Computed values

When Zr2MnRh [#123] is calculated with DFT-r2SCAN, the lowest optical phonon at the zone centre (negative if imaginary) is 106.3 cm⁻¹.
When Zn6S5Se [#21] is calculated with r2SCAN+D3(BJ)-ATM, the volume is 19.8 Å³ per atom.
When SiO2 [Ibam] is calculated with TPSSh, the calculated band gap is 7.12 eV. When SiO2 (phase not stated) is measured, the band gap is 8.6 eV (bulk).
We ran PET-OMAD-S (machine-learned potential) on neutral Au_i in Ca2Au3Zn6 [#157] (33-atom supercell, elemental reference states) and found that its formation energy is -0.06 eV.
We ran DFT-r2SCAN on Ba2MgB2S6 [#12] and found that its formation energy is -1.49 eV per atom.
When SnGe3Se8 [#5] is calculated with DFT-HSE06, the formation energy is -0.33 eV per atom.
When the ZrTi6Sb6 (10-11) surface [#191] (4.3 Å thin film) is calculated with DFT-HSE06 (remark: doubtful: it includes the strain energy of another functional's geometry), the surface energy is 1.13 J/m².
When La2Au4Ga3Al [C222] is calculated with DFT-HSE06, the density of states within about 0.4 eV of the Fermi level is 0.405 states/eV per atom.